Calculated properties

crystal	space group	functional	result
NiGa2S4	C2	r2SCAN shifted to the HSE06 gap	computed absorption onset relative to the band gap 0.56 eV; absorption threshold for vertical transitions at α = 10 μm⁻¹ 2.93 eV; α at 589 nm (direct transitions only) 0.00 per μm; theoretical maximum power conversion efficiency of a 0.5 μm thick solar cell from direct absorption 9.1 %
BaAg2GeSe2S2	C2, #5	r2SCAN+rVV10	energy separation ΔE to the next valence band 1.51 eV
Ti4In2BN	P-3m1, #164	r²SCAN	DOS(EF) 0.53 per eV per atom
intermetallic MnCu2Zn8	P-1, #2	r²SCAN	mean atoms-in-molecules (AIM) charge on Mn 0.43 e; mean atoms-in-molecules (AIM) charge on Cu -0.23 e; mean atoms-in-molecules (AIM) charge on Zn 0.00 e
intermetallic YCoGa5	P4/mmm, #123	r²SCAN	R at λ = 450 nm 61 %; R at λ = 550 nm 55 %; R at λ = 633 nm 51 %; R at λ = 650 nm 52 %
intermetallic Ba3Pd2Sn3	Cmcm, #63	r²SCAN	mean atoms-in-molecules (AIM) charge on Ba 1.20 e; mean atoms-in-molecules (AIM) charge on Pd -0.97 e; mean atoms-in-molecules (AIM) charge on Sn -0.56 e
intermetallic Mg3Au8	C2/m, #12	r²SCAN	interband part of Im ε(ω) at a photon energy of 3 eV 7.8; interband part of Im ε(ω) at a photon energy of 5 eV 4.3
MgPd6Pt5	Cmmm	r²SCAN	interband part of Im ε(ω) at a photon energy of 0.5 eV 156; interband part of Im ε(ω) at a photon energy of 0.75 eV 81; interband part of Im ε(ω) at a photon energy of 1 eV 57; interband part of Im ε(ω) at a photon energy of 1.25 eV 44; interband part of Im ε(ω) at a photon energy of 1.5 eV 33; interband part of Im ε(ω) at a photon energy of 2 eV 19
intermetallic Mg6PdCu	I4/mmm, #139	r²SCAN	real part of the dielectric constant at a wavelength of 633 nm -21; imaginary dielectric function ε2(633 nm) 18
TiNiZn3	Pm-3m	r²SCAN	free-carrier plasma energy without interband screening 2.84 eV; position of the lowest plasmon resonance 13.76 eV; total solar absorptance of an opaque surface 44 %; visible light transmittance of a 10 nm film 26 %; average interband dielectric loss factor ε″ over the 800–2500 nm band 45
silver copper selenide AgCuSe	Cmcm, #63	r²SCAN	average Bader volume of Ag 21.6 Å^3; average Bader volume of Cu 14.5 Å^3; average Bader volume of Se 24.0 Å^3
rubidium calcium zirconium selenide Rb2CaZrSe4	P2/m, #10	r2SCAN+rVV10 shifted to the HSE06 gap	refractive index at 589 nm at 40° to the c axis 2.49; b-axis refractive index at 589 nm 2.76; 589 nm refractive index along an indicatrix axis inclined at 24° to a 2.81